DFT results

| Crystal | Symmetry | Case | Theory | Remark | Result |
|---|---|---|---|---|---|
| TaRh3 | P63/mmc | on the lattice of WRh3 | DFT (LDA) | - | DOS within ~0.2 eV of EF 0.641 states/eV per atom |
| orthorhombic BaCaBeSb2 | Cmc21 | (100) biaxial strain, ε = +1.6% | PET-OMat-S (machine-learned potential) | without LO-TO splitting | highest-frequency Γ mode without LO–TO splitting 333 cm⁻¹ |